| Formula | Space group | Case | Functional | Result |
|---|---|---|---|---|
| Hf7Sn8SiO32 | Fmmm | (001) surface | r2SCAN meta-GGA | specific surface energy 1.33 J/m² |
| Ag3In8Sr3 | Immm | - | r²SCAN+rVV10 | magnetization M 0.00 μB per atom |
| Ge2IrNi | P21/m | - | r2SCAN meta-GGA | magnetization M 0.00 μB per atom |
| Sr2AgO2Cl | R-3m | - | r2SCAN meta-GGA | magnetization M 0.00 μB per atom |